| crystal | space group | system | functional | remark | result | expt. |
|---|---|---|---|---|---|---|
| (010)-oriented monoclinic MgSiPAs surface | Cc | 12.4 Å thick layer | LDA | - | calculated VBM–CBM gap 0.97 eV | - |
| (001)-oriented orthorhombic CsBeF3 surface | P2_12_12_1 | 19.4 Å thick layer | HISS | doubtful: it includes the strain energy of another functional's geometry | E_surf 0.11 J/m2 | - |
| (001)-oriented cubic CdHfF6 surface | Fm-3m | 8.4 Å thick layer | HISS+SOC | - | IP 12.32 eV | - |
| rhombohedral Sr3Gd4O9 | R3 | neutral missing Gd atom (site 4 of 4), periodic cell with 32 atoms | HSE | - | calculated largest gap near E_F 4.050 eV; calculated ε(lowest unoccupied) − ε(highest occupied) 0.033 eV; total spin moment m_s of the cell 46 μ_B; maximum spin magnetic moment on a single atom 6.931 μ_B | - |
| (100)-oriented tetragonal Ni8P surface | I4/mmm | 10.9 Å thick layer | r²SCAN | doubtful | E_surf 2.39 J/m2 | - |
| tetragonal Cu3AsSe4 | I-42m | Ge substituting for Cu (site 2 of 2), 1-in-12 replacement | GGA-PBEsol | - | energy of substitution 0.69 eV | - |
| Sr2Pd4P3 | I-4m2 | - | HSE | - | electronic density of states near the Fermi level (within about 0.2 eV) 0.305 states/eV per atom | - |
| CaSnP2O8 | C2/m | - | r²SCAN0 | - | calculated VBM–CBM gap 6.72 eV | - |
| (11-20)-oriented hexagonal VW2CN2 surface | P-6m2 | 8.5 Å thick layer | optB88-vdW | - | electronic density of states near the Fermi level (within about 0.2 eV) 0.446 states/eV per atom | - |
| SrRuNiSi2 | I-4m2 | Pd substituting for Ni, 1 in 5 | HSE12s | - | electronic density of states near the Fermi level (within about 0.4 eV) 0.265 states/eV per atom | - |
| tetragonal Cu2HgSiS4 | I-42m | - | GGA-PBEsol | - | a-axis lattice constant 5.413 Å; length of lattice vector c 10.24 Å; D_calc 5.356 g cm⁻³; mean nearest-neighbour distance 2.233 Å; shortest interatomic contact 2.155 Å | Cu2HgSiS4 (orthorhombic, Pmn21): density = 5.2271 g/cm³ (X-ray density) |
| RaPtBr2Cl4 | C2 | - | r²SCAN | doubtful | effective mass of electrons 0.52 m0 | - |
| RaCd2P2 | P-3m1 | (11-20) surface, 8.8 Å film | r²SCAN | - | IP 3.83 eV | - |
| Sr2Rh | - | slab cut parallel to the (111) plane, about 8 Å thick, with sodium in place of the outermost strontium | MS-B86bl | - | electron affinity χ 2.29 eV | - |
| monoclinic YAgSnTe3 | P2_1/m | neutral missing Te atom (next to 2 Sn and 3 Y), vs. pure elements, 24 atoms/cell | BLYP | doubtful: it includes the strain energy of another functional's geometry | ΔE_f 2.33 eV | - |
| Fe4Ge | I4/m | - | GGA-PBEsol | - | polycrystalline transverse sound velocity 3.033 km s⁻¹; Θ_D (elastic) 450.7 K | - |
| Pd2Au5Ag2 | - | slab cut parallel to the (001) plane, roughly 8 angstroms thick, using the ordered phase's crystallographic axes, outermost gold atoms replaced by copper | r²SCAN | - | work function φ 4.37 eV | - |
| YRh2Sn | I4/mmm | (100) surface, 4.5 Å film | r²SCAN | - | electronic density of states near the Fermi level (within about 0.2 eV) 0.471 states/eV per atom | - |
| orthorhombic CrMoAg6S8 | Amm2 | - | SevenNet-0 (machine-learned potential) | - | E_f -0.25 eV atom⁻¹ | - |
| orthorhombic Cu2Fe2Co2SnGe3 | Pmm2 | - | PET-OMat-S (machine-learned potential) | - | E_f -0.08 eV atom⁻¹ | - |
| monoclinic Zr5TiN | Cm | - | r²SCAN | - | D_calc 6.193 g cm⁻³; mean nearest-neighbour distance 2.207 Å; a-axis lattice constant 5.511 Å; cell parameter along the b axis 9.864 Å; length of lattice vector c 5.111 Å; angle between the a and c axes of the conventional cell 90.88 ° | - |
| hexagonal Nb3Te4 | P6_3/m | In substituting for Nb, 1-in-18 replacement | LDA | doubtful: it includes the strain energy of another functional's geometry | energy of substitution 2.30 eV | - |
| monoclinic TiAgIn | C2/m | - | HSE12 | - | net spin moment 0.43 μB/atom | - |
| hexagonal BaNi2Al9 | P6/mmm | Zn substituting for Al (2-fold site), 1-in-18 replacement | r²SCAN | - | energy of substitution -0.01 eV | - |
| orthorhombic platinum(II) sulfate (PtSO4) | Cmcm | - | PBE0-1/3 | - | calculated VBM–CBM gap 3.18 eV | - |
| (11-20)-oriented trigonal InBP2 surface | P3m1 | 9.0 Å thick layer | PET-OMat-S (machine-learned potential) | - | E_surf -0.13 J/m2 | - |
| Ni2Pd2Au3In2 | Cm | - | GGA-PBEsol | - | cell volume per atom 15.6 Å^3/atom | - |
| tetragonal Cd4MnSe4Te | I-4 | I substituting for Te, 1-in-4 replacement | HISS | doubtful: the k-mesh, or the interpolation on it, may be too coarse | total spin moment m_s of the cell 21 μ_B | - |
| TaMoSe3Te | Cm | sheet, 1 layer | r²SCAN+rVV10 | - | E_f -0.65 eV atom⁻¹ | - |
| Fe3Pt | - | slab cut parallel to the (100) plane, around 7 Å in thickness | HSE | - | electronic density of states near the Fermi level (within about 0.2 eV) 0.246 states/eV per atom; DOS spin polarization near E_F -14.18 %; maximum spin magnetic moment on a single atom 3.415 μ_B | - |
| tetragonal MoRu4Al3 | I4/mmm | Ir substituting for Ru, 1-in-16 replacement | GGA-PBEsol | doubtful | electronic density of states near the Fermi level (within about 0.4 eV) 0.417 states/eV per atom | - |
| (100)-oriented tetragonal BaMgPt2Al surface | I-4m2 | 6.4 Å thick layer | r²SCAN+SOC | - | work function φ 3.47 eV | - |